Simulation summary

Q: What does EAM (force field) give for FeAuNi2 in #166?
A: The elastic constant C44 is 37.31 GPa, the Poisson's ratio (Hill average) is 0.378, the longitudinal speed of sound in a polycrystal is 3.886 km/s, the transverse speed of sound in a polycrystal is 1.720 km/s and the elastic Debye temperature is 246.2 K.

Measurements on Au (Fm-3m) find a C44 of 42 GPa (fcc).
Q: What does DFT-PBEsol give for face-centered cubic gold?
A: The elastic constant C44 is 36.37 GPa.